With r²SCAN+rVV10, we obtain for rubidium hexafluoroarsenate (RbAsF6) [R-3, #148] a crystal density of 3.97 g cm⁻³ and a cohesive energy E_c of 3.81 eV atom⁻¹.
Calculations on CaSc2Te3 [P-3m1, #164] with r²SCAN+rVV10 yield a crystal density of 5.21 g cm⁻³, an E_hull (compound itself excluded from the hull) of 57 meV per atom, a cohesive energy E_c of 4.50 eV atom⁻¹ and a density of states at the Fermi energy of 0.44 per eV per atom.
Calculations on Ag2CrO2 [P-3m1, #164] with HSE06 hybrid DFT yield a crystal density of 7.56 g cm⁻³ and an E_hull (compound itself excluded from the hull) of 41 meV per atom.
Calculations on Sc3IrAl3Si2 [P-62m, #189] with r2SCAN meta-GGA yield a crystal density of 5.02 g cm⁻³, an E_hull (compound itself excluded from the hull) of -48 meV per atom, a cohesive energy E_c of 5.30 eV atom⁻¹ and a density of states at the Fermi energy of 0.28 per eV per atom.
With r²SCAN+U, we obtain for AuCrO4 [P-1, #2] a crystal density of 7.56 g cm⁻³ and an E_hull (compound itself excluded from the hull) of 143 meV per atom.
With r2SCAN meta-GGA, we obtain for NbPd7 [Cmmm] a crystal density of 11.51 g cm⁻³, an E_hull (compound itself excluded from the hull) of 11 meV per atom, a cohesive energy E_c of 4.69 eV atom⁻¹ and a density of states at the Fermi energy of 0.48 per eV per atom.
Calculations on NaBH4 [Pnma] with r2SCAN meta-GGA yield a crystal density of 1.18 g cm⁻³, an E_hull (compound itself excluded from the hull) of -82 meV per atom and a cohesive energy E_c of 3.15 eV atom⁻¹. When NaBH4 (phase not stated) is measured, the density is 1.07 g/cm³ (298 K, cubic crystals).
With r²SCAN+rVV10, we obtain for Y6TeO12 [R-3, #148] a crystal density of 5.54 g cm⁻³, an E_hull (compound itself excluded from the hull) of -46 meV per atom and a cohesive energy E_c of 6.75 eV atom⁻¹.
With HSEsol, we obtain for NdZnSbO [P4/nmm, #129] a crystal density of 7.14 g cm⁻³ and an E_hull (compound itself excluded from the hull) of -58 meV per atom.
Calculations on Y3ThAs4 [Cmmm, #65] with r2SCAN meta-GGA yield a crystal density of 6.54 g cm⁻³, an E_hull (compound itself excluded from the hull) of 1 meV per atom, a cohesive energy E_c of 5.50 eV atom⁻¹ and a density of states at the Fermi energy of 0.22 per eV per atom.
With r²SCAN+U, we obtain for melilite-type Ba2MgGe2O7 a crystal density of 4.72 g cm⁻³ and an E_hull (compound itself excluded from the hull) of -17 meV per atom.
Calculations on Ag3Sb [Pmmn] with OFR2 yield a crystal density of 9.79 g cm⁻³ and a density of states at the Fermi energy of 0.22 per eV per atom. As measured, Ag3Sb (dyscrasite, Pmm2) has a density of 9.71 g/cm³ (measured specific gravity).